Calculated properties

Crystal & Symmetry & System & Functional & Remark & Result \\
\hline
TiO$_2$ & - & (100) slab, about 14 Å thick, with S for the outermost O & PBEsol & - & average nearest-neighbor distance 1.959 Å; out-of-plane distance between the outermost atoms 14.53 Å; nearest-neighbour separation between a substitutional atom and the host film 2.318 Å \\
Sn$_2$GeSe$_6$ & C2/m, no. 12 & 2D form, 1 layer & r²SCAN+D3(BJ) & - & CBM depth below vacuum 5.49 eV \\
hcp Cd & - & (0001) slab, 10.6 Å film & r²SCAN & doubtful & N(E) within ~0.2 eV of E$_F$ 0.225 states/eV per atom \\
Hf$_3$Si$_3$N$_8$ & R3, no. 146 & neutral missing hafnium atom, 28-atom cell & PBEsol & - & M$_{tot}$ per cell 1.913 μB; maximum local spin moment 0.386 μB \\